Task: estimate the r²SCAN result for VRh2Ni (P4/mmm).
Answer: N(E) within ~0.2 eV of EF 0.945 states/eV per atom and mean carrier speed at the Fermi energy 2.740 10⁵ m/s

Task: estimate the MS2 result for MoAu2 intermetallic (Fd-3m).
Answer: N(E) within ~0.2 eV of EF 1.112 states/eV per atom

Q: What does r2SCAN+rVV10 give for MgZrNi2 (Fm-3m) (+2.25% shear strain between [001] and [110])?
A: The N(E) within ~0.2 eV of EF is 0.684 states/eV per atom, the mean carrier speed at the Fermi energy is 4.805 10⁵ m/s, the E_strain is 1.669 meV/atom and the shear stress σs is 1.554 GPa.

Q: What does HSE give for Zr2RuRh (Fm-3m)?
A: The N(E) within ~0.2 eV of EF is 0.726 states/eV per atom and the mean carrier speed at the Fermi energy is 4.364 10⁵ m/s.

Task: estimate the HSE result for Sc2Ru2Al (Immm).
Answer: N(E) within ~0.2 eV of EF 0.439 states/eV per atom, Hill shear modulus 34.16 GPa, Hill-averaged Young's modulus 94.43 GPa, Hill-averaged Poisson ratio 0.382, isotropic aggregate VP 5.435 km s⁻¹ and transverse elastic wave velocity in the polycrystal 2.374 km s⁻¹

Q: What does optB88-vdW give for TaZn3 (P-6m2)?
A: The N(E) within ~0.2 eV of EF is 0.529 states/eV per atom and the mean carrier speed at the Fermi energy is 5.410 10⁵ m/s.

Q: What does LDA give for Rh2Pd3 intermetallic (I4/mmm) (at the lattice parameters of Rh2Ni3)?
A: The N(E) within ~0.2 eV of EF is 1.399 states/eV per atom.

Q: What does r²SCAN give for Sc4As3S (Cmmm)?
A: The N(E) within ~0.2 eV of EF is 0.232 states/eV per atom.

Task: estimate the r²SCAN result for Ti4GaB2S (P-6m2).
Answer: N(E) within ~0.2 eV of EF 0.457 states/eV per atom

Q: What does r²SCAN give for VPdSi2 (P4/mmm)?
A: The N(E) within ~0.2 eV of EF is 0.590 states/eV per atom, the mean carrier speed at the Fermi energy is 4.487 10⁵ m/s, the orientationally averaged unscreened plasma frequency is 5.889 eV, the basal-plane Drude plasma energy ħω_p is 6.355 eV, the c-axis unscreened plasma energy is 4.824 eV and the mean ρ0 × λ over crystal directions is 8.286 10⁻¹⁶ Ω m².

Task: estimate the BLYP result for Sc2HfCu2 intermetallic (P-3m1).
Answer: N(E) within ~0.2 eV of EF 1.276 states/eV per atom

Q: What does GGA-PBEsol give for VAg intermetallic (Pmma)?
A: The N(E) within ~0.2 eV of EF is 0.960 states/eV per atom, the mean carrier speed at the Fermi energy is 2.970 10⁵ m/s, the Hill shear modulus is 44.00 GPa, the Hill-averaged Young's modulus is 121.0 GPa, the orientationally averaged unscreened plasma frequency is 4.058 eV and the mean ρ0 × λ over crystal directions is 10.66 10⁻¹⁶ Ω m².

Task: estimate the r²SCAN result for epsilon-Cu3Sn (Pmmn) (-0.8% (001) biaxial strain).
Answer: N(E) within ~0.2 eV of EF 0.257 states/eV per atom, E_strain 0.957 meV/atom and mean biaxial stress (tension positive) -1.218 GPa

Task: estimate the optB88-vdW result for ScAu4Sn intermetallic (P6/mmm).
Answer: N(E) within ~0.2 eV of EF 0.411 states/eV per atom

Q: What does rSCAN give for Ti6PtGa (Pm-3)?
A: The N(E) within ~0.2 eV of EF is 1.152 states/eV per atom.

Task: estimate the GGA-PBEsol result for W2Si (tungsten silicide) (I4/mcm).
Answer: N(E) within ~0.2 eV of EF 0.591 states/eV per atom

Q: What does HSE12 give for Sc3MoRu4 intermetallic (P4/mmm)?
A: The N(E) within ~0.2 eV of EF is 0.305 states/eV per atom.

Q: What does HSE give for LaAuGa2 intermetallic (R-3m) (+3% (0001) biaxial strain)?
A: The N(E) within ~0.2 eV of EF is 0.381 states/eV per atom, the mean carrier speed at the Fermi energy is 6.457 10⁵ m/s, the E_strain is 20.79 meV/atom and the mean biaxial stress (tension positive) is 4.371 GPa.

Q: What does r²SCAN give for BaPdBiO6 (P312)?
A: The N(E) within ~0.2 eV of EF is 0.973 states/eV per atom.

Q: What does LDA give for Ga4NP2Sb (Pmm2)?
A: The N(E) within ~0.2 eV of EF is 0.161 states/eV per atom.

Q: What does WC give for B2 VRu (Pm-3m)?
A: The N(E) within ~0.2 eV of EF is 1.624 states/eV per atom and the mean carrier speed at the Fermi energy is 3.075 10⁵ m/s.

Task: estimate the HSE result for VWS2Te2 (P-6m2).
Answer: N(E) within ~0.2 eV of EF 0.369 states/eV per atom, spin polarization around the Fermi energy 35.93 % and max. atomic spin moment ms 1.331 Bohr magnetons

Q: What does HSE give for 2H-Au (+1% strain along the [11-20] axis, no transverse cell relaxation)?
A: The N(E) within ~0.2 eV of EF is 0.263 states/eV per atom and the mean carrier speed at the Fermi energy is 14.24 10⁵ m/s.

Q: What does GGA-PBEsol give for CoPd3 (P4/mmm) (+2% biaxial strain in the (001) plane)?
A: The N(E) within ~0.2 eV of EF is 1.067 states/eV per atom, the mean carrier speed at the Fermi energy is 3.297 10⁵ m/s, the spin polarization around the Fermi energy is -58.37 %, the max. atomic spin moment ms is 2.101 Bohr magnetons and the mean biaxial stress (tension positive) is 3.739 GPa.
Measurements on unstrained CoPd3 (phase not stated) find an ordered moment of 2 μB (for Co, neutron diffraction).